Task: estimate the DFT (r2SCAN) result for In2O3:Ta (Ia-3, [Ta] = 4.8×10²⁰ cm⁻³, 1.56% of In sites) (periodic array of neutral dopants, site beside 6 O, at the undoped r2SCAN lattice, a competing form, moved to the site beside 6 O, site symmetry -3) (remark: not checked against measurements).
Answer: energy difference from the preferred form (site symmetry 2) 0.24 eV, interatomic distance from Ta averaged over its first nearest neighbors (1NN) 2.009 Å and displacement Δr of Ta relative to the host lattice site 0.00 Å

Q: What does DFT (r2SCAN) give for In2O3:Lu (Ia-3, [Lu] = 4.8×10²⁰ cm⁻³, 1.56% of In sites) (periodic array of neutral dopants, site beside 6 O, at the undoped r2SCAN lattice, a competing form, moved to the site beside 6 O, site symmetry -3) (remark: not checked against measurements)?
A: The energy difference from the preferred form (site symmetry 2) is 0.08 eV, the interatomic distance from Lu averaged over its first nearest neighbors (1NN) is 2.201 Å and the displacement Δr of Lu relative to the host lattice site is 0.00 Å.